- In₃GaP₂As₂ in P4̄m2, no. 115, neutral antisite Ga on the As sublattice (site 3 of 3), 32 atoms per supercell: PBEsol (remark: doubtful) net spin moment of the cell 0.455 μB, largest spin moment on one atom 0.076 μB
- AgC₂N₃ in Pnma, no. 62, Mo-on-Ag substitution, 1 of 8 replaced: PBEsol (remark: doubtful: the cell isn't fully relaxed) net spin moment of the cell 5 μB, largest spin moment on one atom 2.171 μB
- IrAlF₆ in R3̄, no. 148, neutral vacancy on the F sublattice, 32 atoms per supercell: r²SCAN+D3(BJ) net spin moment of the cell 1 μB, largest spin moment on one atom 0.537 μB
- SrNi4O8 in R-3m, S substituting for O (site 2 of 2), 1 in 16: HSE06 (remark: doubtful: the cells may differ in a second way, such as a distortion that only some of them made, so their differences needn't come from the stated change) net spin moment of the cell 4 μB, largest spin moment on one atom 1.719 μB
- CaC₂N₂S₂ in P1̄, no. 2, In-on-Ca substitution, 1 of 6 replaced: r²SCAN+rVV10 (remark: doubtful: the cell isn't fully relaxed) net spin moment of the cell 1 μB, largest spin moment on one atom 0.311 μB
- orthorhombic MgGeN2 in Pna21, Si substituting for N (site 2 of 2), 1 in 16: MS2 net spin moment of the cell 1 μB, largest spin moment on one atom 0.227 μB
- BaLa₂ZnS₅ in I4/mcm, no. 140, Ce-on-La substitution, 1 of 8 replaced: vdW-DF2 net spin moment of the cell 1 μB, largest spin moment on one atom 0.922 μB
- BeCu₂SiTe₄ in I4̄2m, no. 121, Mn-on-Cu substitution, 1 of 8 replaced: PBEsol (remark: doubtful: the moment doesn't fit the electron count, so bands are partly filled on this k-mesh) net spin moment of the cell 4.372 μB, largest spin moment on one atom 3.904 μB
- NaGdCoWO₆ in P2₁, no. 4, Li-on-Co substitution, 1 of 4 replaced: HISS net spin moment of the cell 38 μB, largest spin moment on one atom 6.936 μB
- chalcopyrite-type ZnGeP₂, Ni-on-Zn substitution, 1 of 8 replaced: r²SCAN+rVV10 (remark: doubtful: the moment doesn't fit the electron count, so bands are partly filled on this k-mesh) net spin moment of the cell 1.333 μB, largest spin moment on one atom 0.680 μB
- ScO₂ in C2/m, no. 12, P-on-O substitution (next to 4 Sc), 1 of 16 replaced: LDA net spin moment of the cell 1 μB, largest spin moment on one atom 0.698 μB
- Ca₂AlBiO₆ in P2₁/c, no. 14, Sn-on-Bi substitution, 1 of 4 replaced: PBEsol net spin moment of the cell 0.936 μB, largest spin moment on one atom 0.107 μB
- chalcopyrite-type CuPN₂, Al-on-P substitution, 1 of 8 replaced: PBEsol net spin moment of the cell 2 μB, largest spin moment on one atom 0.204 μB
- CuTi₂O₅ in C2/c, no. 15, neutral vacancy on the O sublattice (2-fold site), 32 atoms per supercell: PBEsol net spin moment of the cell 0.000 μB, largest spin moment on one atom 0.431 μB
- CoTeBr in Pmmn, no. 59, neutral vacancy on the Br sublattice, 24 atoms per supercell: r²SCAN+rVV10 (remark: doubtful) net spin moment of the cell 1.648 μB
- CdCN₂ in R3̄m, no. 166, vanadium-on-Cd substitution, doped with 6.25% vanadium: vdW-DF-cx net spin moment of the cell 3 μB, largest spin moment on one atom 2.613 μB
- BeZnS₂ in I4̄2d, no. 122, neutral vacancy on the Be sublattice, 32 atoms per supercell: DD-r²SCANH (remark: doubtful) net spin moment of the cell 0.250 μB, largest spin moment on one atom 0.053 μB
- ZrSSe in P63mc, Cl substituting for S, 1 in 8: r²SCAN+D3(BJ) (remark: doubtful: the moment doesn't fit the electron count, so bands are partly filled on this k-mesh) net spin moment of the cell 0.761 μB, largest spin moment on one atom 0.123 μB
- Al₂Te₅ in C2/m, no. 12, Ge-on-Al substitution, 1 of 10 replaced: LDA (remark: doubtful) net spin moment of the cell 0.412 μB, largest spin moment on one atom 0.097 μB
- Fe₂AlGe in P4/mmm, no. 123, neutral antisite Al on the Ge sublattice, 32 atoms per supercell: PBEsol (remark: doubtful) net spin moment of the cell 2.671 μB
- gamma-GaSe in R3m, V substituting for Se (site 2 of 2), 1 in 14: r²SCAN+rVV10 (remark: doubtful) net spin moment of the cell 5 μB, largest spin moment on one atom 3.259 μB
- CaSeO₃ in P2₁/c, no. 14, Sb-on-Se substitution, 1 of 8 replaced: TM net spin moment of the cell 1 μB, largest spin moment on one atom 0.229 μB
- zinc-blende GaN, Pt-on-Ga substitution, 1 of 27 replaced: r2SCAN net spin moment of the cell 3 μB
- wurtzite CdSe, Si-on-Se substitution, 1 of 18 replaced: r²SCANh net spin moment of the cell 2 μB, largest spin moment on one atom 0.619 μB